{"compound": "bare TiN(100)", "system": "reaction Ru(C6H6)(chd) → Ru(chd)* + C6H6* (and then C6H6 leaves to the gas; Ru(C6H6)(chd) = (benzene)(1,3-cyclohexadiene)ruthenium), 1.16 nm² cell", "method": "r2SCAN+rVV10", "atoms-in-molecules (AIM) charge of the reacting Ti atom at the transition state [e]": 1.83, "atoms-in-molecules (AIM) charge of the reacting N atom at the transition state [e]": -1.71, "atoms-in-molecules (AIM) charge of the reacting Ru atom at the transition state [e]": 0.17}
{"compound": "bare TiSi2(001) in the C54 phase", "system": "reaction Hf(NMe2)4 → C8H23HfN4* + H* (by C-H scission; Hf(NMe2)4 = tetrakis(dimethylamido)hafnium) at a full inhibitor layer of acetylacetone (enol) (bound by Hacac → C5H7O2* + H*; 2.6 per nm²), 1.57 nm² cell", "method": "r2SCAN+rVV10", "remark": "the slab has a lower form", "atoms-in-molecules (AIM) charge of the reacting Ti atom at the transition state [e]": 1.36, "atoms-in-molecules (AIM) charge of the reacting Si atom at the transition state [e]": -0.62, "atoms-in-molecules (AIM) charge of the reacting C atom at the transition state [e]": 0.52, "atoms-in-molecules (AIM) charge of the reacting H atom at the transition state [e]": -0.53}
{"compound": "amorphous TiO2 with 4.1 OH per nm²", "system": "reaction [C6H6N]* + MoO2Cl2 → Cl* + [C6H6N]MoO2Cl at a full inhibitor layer of aniline (bound by aniline + OH* → C6H6N* + H2O; 2.7 per nm²), less one molecule per cell,, 1.46 nm² cell", "method": "r2SCAN+rVV10", "remark": "an unconfirmed saddle; one patch of a glass that a learned potential made", "atoms-in-molecules (AIM) charge of the reacting Ti atom at the transition state [e]": 2.29, "atoms-in-molecules (AIM) charge of the reacting N atom at the transition state [e]": -1.28, "atoms-in-molecules (AIM) charge of the reacting Mo atom at the transition state [e]": 2.51, "atoms-in-molecules (AIM) charge of the reacting Cl atom at the transition state [e]": -0.53}